Calculated properties

| Formula | Space group | System | Functional | Electron effective mass m* [m0] |
|---|---|---|---|---|
| AuKSeO$_6$ | P312, trigonal | P = 12 GPa | PBEsol+D3(BJ) | 2.43 |